Simulation summary

| crystal | space group | method | bulk modulus [GPa] | measured |
|---|---|---|---|---|
| ZB indium phosphide | - | TPSS | 60 | bulk modulus = 71 GPa (cubic) |
| GaAlNP | No. 156 | PBEsol | 110 | - |